Simulation summary

Within transition-state theory on optB88-vdW//r2SCAN+rVV10, Mo(CO)6 adsorbed on a full inhibitor layer of butyl(dimethylamino)dimethylsilane (bound by SiMe2(nBu)(NMe2) + H* → SiC6H15* + C2H7N; 2.1 per nm²) on amorphous SiO2 film surface with an areal OH density of 4.1/nm² (1.45 nm² supercell) (remark: not checked against measurements; one patch of a glass that a learned potential made; the slab has a lower form; with estimated vibrations) is found to have a log10 of the rate coefficient for molecular desorption in s⁻¹ at 150 °C of 10.5, a log10 of the rate coefficient for molecular desorption in s⁻¹ at 250 °C of 11.6 and a log10 of the rate coefficient for molecular desorption in s⁻¹ at 350 °C of 12.4.